First-principles data

When Zn2CdHg3Te6(010) (Cm) (13.4 Å thick) is calculated with SevenNet-l3i5 (machine-learned potential), the surface energy is 0.1 J/m².
We ran PBEsol on TaVO5(001) (P2_1/m) (12.4 Å thick) and found that its surface energy is 0.7 J/m².
When PdNiGe2(100) (Pmn2_1) (3.5 Å thick) is calculated with PBEsol, the surface energy is 1.3 J/m².
We ran PBE on C49 TiSi2(001) (3.6 Å thick) and found that its surface energy is 1.7 J/m².
We ran PET-OMat-S (machine-learned potential) on anti-CdI2-type Ti2O(10-10) (10.3 Å thick) and found that its surface energy is 2.1 J/m².
When TaNbO5(010) (P2_1/m) (9.6 Å thick) is calculated with r2SCAN (remark: doubtful: it includes the strain energy of another functional's geometry), the surface energy is 0.8 J/m².
We ran LDA on the (10-10) surface of wurtzite MgTe (P63mc) (15.8 Å film) (remark: doubtful: it includes the strain energy of another functional's geometry) and found that its surface energy is 0.4 J/m².
We ran optB88-vdW on ordered Ga0.5Al0.5P(11-20) (P3m1) (9.6 Å thick) (remark: doubtful: it includes the strain energy of another functional's geometry) and found that its surface energy is 1.0 J/m².
We ran PBE on orthorhombic RuB2(100) (8.5 Å thick) (remark: doubtful: it includes the strain energy of another functional's geometry) and found that its surface energy is 2.6 J/m².
We ran PBEsol on CdIn2(001) (C2/m) (15.2 Å thick) and found that its surface energy is 0.4 J/m².
When B1 AlN(110) (21.5 Å thick) is calculated with BLYP (remark: doubtful: it includes the strain energy of another functional's geometry), the surface energy is 2.6 J/m².
We ran LDA on ordered In0.5Ga0.5P0.5Sb0.5(11-20) (P3m1) (6.3 Å thick) (remark: doubtful: it includes the strain energy of another functional's geometry) and found that its surface energy is 0.6 J/m².
When Ga3PAsSb(11-20) (P3m1) (4.1 Å thick) is calculated with r2SCAN (remark: doubtful: it includes the strain energy of another functional's geometry), the surface energy is 0.5 J/m².
When RbSmS2(11-20) (R-3m) (6.2 Å thick) is calculated with PBEsol, the surface energy is 0.7 J/m².
When the (100) surface of HfWO4 (Pmn21) (9.1 Å film) is calculated with PET-OMAD-S (machine-learned potential) (remark: doubtful: the cells may differ in a second way, such as a distortion that only some of them made, so their differences needn't come from the stated change), the surface energy is 1.2 J/m².
We ran rev-vdW-DF2 on TaMo4(110) (I4/m) (14.9 Å thick) (remark: doubtful: it includes the strain energy of another functional's geometry) and found that its surface energy is 3.4 J/m².
When ordered Cs0.6K0.4Cl(110) (P4/mmm) (5.7 Å thick) is calculated with PBE, the surface energy is 0.1 J/m².
We ran PET-OMAD-S (machine-learned potential) on ordered Ga0.5Al0.5N(11-20) (P3m1) (7.9 Å thick) and found that its surface energy is 2.1 J/m².
When PtCuGaAs(11-20) (P3m1) (7.6 Å thick) is calculated with PBEsol, the surface energy is 1.0 J/m².
We ran LDA on the (110) surface of zinc-blende InP (F-43m) (4.2 Å film) (remark: doubtful: it includes the strain energy of another functional's geometry) and found that its surface energy is 0.7 J/m². Experiment gives the (110) surface of InP (F-43m) a surface energy of 0.86 J/m² ((110) face, fracture surface energy).
We ran r2SCAN on YB6(111) (Pm-3m) (9.3 Å thick) and found that its surface energy is 1.4 J/m².
When Zn3SSe2(10-10) (P6_3mc) (6.9 Å thick) is calculated with RPBE+U (remark: doubtful: it includes the strain energy of another functional's geometry), the surface energy is 0.2 J/m².
When MoRu3(0001) (P6_3/mmc) (4.3 Å thick) is calculated with r2SCAN (remark: doubtful: it includes the strain energy of another functional's geometry), the surface energy is 2.5 J/m².
When 2H-AlP(10-10) (6.7 Å thick) is calculated with AM05, the surface energy is 0.8 J/m².
When alpha-Bi(0001) (11.6 Å thick) is calculated with PET-OMat-S (machine-learned potential), the surface energy is 0.2 J/m². Experimentally, Bi (phase not stated) has a mean surface energy of 0.5 J/m² (513 K).
We ran WC on the (100) surface of ZrTa2 (I4/mmm) (5.0 Å film) (remark: doubtful: it includes the strain energy of another functional's geometry) and found that its surface energy is 2.3 J/m².
We ran MACE-MPA-0 (machine-learned potential) on Cu3Au-type MnPt3(111) (4.5 Å thick) and found that its surface energy is 1.6 J/m².
When rock-salt CaTe(110) (Fm-3m) (4.5 Å thick) is calculated with LDA, the surface energy is 0.7 J/m².
When the (100) surface of SrAl4 (I4/mmm) (4.4 Å film) is calculated with PBE (remark: doubtful: it includes the strain energy of another functional's geometry), the surface energy is 0.9 J/m².
We ran PBEsol on the (110) surface of Ni3Sn4 (C2/m) (7.6 Å film) and found that its surface energy is 1.3 J/m².
When the (001) surface of Ag2CO3 (P21/m) (9.8 Å film) is calculated with PBE (remark: doubtful: it includes the strain energy of another functional's geometry), the surface energy is 0.3 J/m².
When the (100) surface of KNa2AsO4 (I-42m) (14.3 Å film) is calculated with PBEsol, the surface energy is 0.5 J/m².